Al3PAsSb (C222_1, #20), at 3 GPa by PET-OMat-S+D3(BJ) (machine-learned potential) => volume per atom 22.8 Å3/atom